Relaxed structures from a DFT study of N at the Σ13 (510)[001] symmetric tilt grain boundary in fcc Cu

They can include metastable forms and reference structures, such as a clean host or a free molecule. Learned potentials proposed many of the starting structures, and made any amorphous part.

A bicrystal and its third vector (Cu204N), relaxed in r2SCAN:
205
Lattice="10.727 0 0 0 9.1162 0.0095 0 0.0253 24.3943" pbc="T T T"
Cu 9.839 0.597 0.002
Cu 0.903 4.279 0.01
Cu 8.049 4.279 0.01
Cu 2.694 2.709 1.159
Cu 6.258 2.709 1.159
Cu 9.839 2.709 1.159
Cu 0.902 0.909 1.519
Cu 4.476 0.905 1.52
Cu 8.05 0.909 1.519
Cu 2.689 8.115 1.769
Cu 6.263 8.115 1.769
Cu 9.839 8.116 1.773
Cu 0.901 6.389 1.902
Cu 4.476 6.39 1.903
Cu 8.05 6.389 1.902
Cu 2.689 4.801 2.249
Cu 6.262 4.801 2.249
Cu 9.839 4.801 2.249
Cu 0.904 3.07 2.752
Cu 4.476 3.064 2.762
Cu 8.048 3.07 2.752
Cu 2.69 1.208 3.162
Cu 6.262 1.208 3.162
Cu 9.839 1.208 3.156
Cu 0.903 8.511 3.49
Cu 4.476 8.51 3.495
Cu 8.049 8.511 3.49
Cu 2.69 6.782 3.811
Cu 6.261 6.782 3.811
Cu 9.839 6.782 3.812
Cu 0.902 5.111 4.117
Cu 4.476 5.112 4.118
Cu 8.05 5.111 4.117
Cu 2.69 3.375 4.464
Cu 6.262 3.375 4.464
Cu 9.839 3.374 4.456
Cu 0.901 1.58 4.837
Cu 4.476 1.578 4.849
Cu 8.051 1.58 4.837
Cu 2.69 8.908 5.225
Cu 6.262 8.908 5.225
Cu 9.839 8.914 5.216
Cu 0.903 7.16 5.595
Cu 4.476 7.158 5.606
Cu 8.049 7.16 5.595
Cu 2.691 5.422 5.929
Cu 6.261 5.422 5.929
Cu 9.839 5.42 5.929
Cu 0.899 3.689 6.232
Cu 4.476 3.693 6.24
Cu 8.053 3.689 6.232
Cu 2.688 1.948 6.569
Cu 6.264 1.948 6.569
Cu 9.839 1.951 6.563
Cu 0.903 0.196 6.946
Cu 8.049 0.196 6.946
Cu 4.476 0.187 6.964
Cu 2.691 7.525 7.34
Cu 6.261 7.525 7.34
Cu 9.839 7.538 7.313
Cu 0.904 5.739 7.694
Cu 4.476 5.749 7.717
Cu 8.047 5.739 7.694
Cu 2.676 4.004 8.039
Cu 6.276 4.004 8.039
Cu 9.839 3.998 8.05
Cu 4.476 2.317 8.347
Cu 0.898 2.324 8.353
Cu 8.054 2.324 8.353
Cu 2.685 0.589 8.684
Cu 6.267 0.589 8.684
Cu 9.839 0.594 8.669
Cu 0.899 7.902 9.015
Cu 8.053 7.902 9.015
Cu 4.476 7.889 9.054
Cu 2.66 6.045 9.439
Cu 6.292 6.045 9.439
Cu 9.839 6.068 9.362
Cu 4.476 4.311 9.816
Cu 0.871 4.316 9.922
Cu 8.081 4.316 9.922
Cu 2.672 2.71 10.234
Cu 6.28 2.71 10.234
Cu 9.84 2.692 10.25
Cu 0.898 0.985 10.403
Cu 4.476 1.01 10.408
Cu 8.054 0.985 10.403
Cu 2.679 8.199 10.679
Cu 6.273 8.199 10.679
Cu 9.84 8.228 10.659
Cu 0.812 6.41 11.038
Cu 8.14 6.41 11.038
Cu 4.476 6.405 11.053
Cu 2.561 4.793 11.917
Cu 6.391 4.793 11.917
Cu 2.671 1.185 12.184
Cu 6.281 1.185 12.184
Cu 9.84 1.162 12.195
Cu 0.851 2.991 12.189
Cu 4.476 2.964 12.167
Cu 8.101 2.991 12.189
Cu 0.898 8.53 12.201
Cu 8.054 8.53 12.201
Cu 4.476 8.572 12.19
N 4.476 4.929 12.436
Cu 9.839 4.864 12.391
Cu 0.94 6.437 13.37
Cu 8.012 6.437 13.37
Cu 4.476 6.549 13.465
Cu 9.84 8.226 13.728
Cu 2.686 8.282 13.747
Cu 6.266 8.282 13.747
Cu 0.889 1.017 13.98
Cu 4.476 1.035 13.976
Cu 8.063 1.017 13.98
Cu 2.668 2.717 14.139
Cu 6.284 2.717 14.139
Cu 9.84 2.747 14.118
Cu 0.901 4.346 14.468
Cu 8.051 4.346 14.468
Cu 4.476 4.357 14.459
Cu 2.672 6.126 15.037
Cu 6.281 6.126 15.038
Cu 9.84 6.075 14.951
Cu 0.897 7.945 15.38
Cu 8.056 7.945 15.38
Cu 4.476 7.986 15.412
Cu 9.84 0.632 15.71
Cu 2.68 0.652 15.729
Cu 6.272 0.652 15.729
Cu 0.893 2.369 16.03
Cu 4.476 2.383 16.018
Cu 8.059 2.369 16.03
Cu 2.683 4.043 16.331
Cu 6.269 4.043 16.331
Cu 9.84 4.041 16.339
Cu 0.887 5.779 16.69
Cu 4.476 5.783 16.686
Cu 8.065 5.779 16.69
Cu 2.683 7.59 17.084
Cu 6.269 7.59 17.084
Cu 9.84 7.572 17.062
Cu 0.895 0.248 17.449
Cu 8.057 0.248 17.449
Cu 4.476 0.267 17.46
Cu 2.686 2.005 17.831
Cu 6.266 2.005 17.831
Cu 9.84 2 17.82
Cu 0.9 3.735 18.157
Cu 4.476 3.737 18.151
Cu 8.052 3.735 18.157
Cu 2.685 5.468 18.455
Cu 6.267 5.468 18.455
Cu 9.84 5.463 18.462
Cu 0.896 7.207 18.797
Cu 4.476 7.21 18.792
Cu 8.056 7.207 18.797
Cu 2.684 8.965 19.181
Cu 6.268 8.965 19.181
Cu 9.839 8.963 19.175
Cu 0.896 1.632 19.557
Cu 4.476 1.638 19.561
Cu 8.056 1.632 19.557
Cu 2.689 3.429 19.932
Cu 6.263 3.429 19.932
Cu 9.839 3.422 19.936
Cu 0.9 5.16 20.275
Cu 4.476 5.162 20.269
Cu 8.052 5.16 20.274
Cu 2.688 6.831 20.579
Cu 6.263 6.831 20.579
Cu 9.839 6.831 20.582
Cu 0.9 8.56 20.905
Cu 4.476 8.563 20.9
Cu 8.052 8.56 20.905
Cu 2.686 1.262 21.237
Cu 6.266 1.262 21.237
Cu 9.839 1.258 21.239
Cu 0.901 3.121 21.643
Cu 4.476 3.125 21.642
Cu 8.05 3.121 21.643
Cu 2.687 4.852 22.144
Cu 6.265 4.852 22.143
Cu 9.839 4.851 22.145
Cu 0.9 6.439 22.492
Cu 4.476 6.44 22.486
Cu 8.051 6.439 22.491
Cu 2.688 8.165 22.622
Cu 6.264 8.165 22.622
Cu 9.839 8.166 22.623
Cu 0.899 0.96 22.876
Cu 4.476 0.961 22.873
Cu 8.053 0.96 22.876
Cu 2.686 2.763 23.24
Cu 6.265 2.763 23.239
Cu 9.839 2.761 23.238
Cu 2.689 0.624 24.392
Cu 6.263 0.624 24.392
Cu 4.476 4.303 24.389
Cu 2.689 6.145 24.393
Cu 6.263 6.145 24.392
Cu 9.839 6.144 24.395
Cu 0.9 7.981 24.394
Cu 4.476 7.98 24.392
Cu 8.052 7.981 24.394
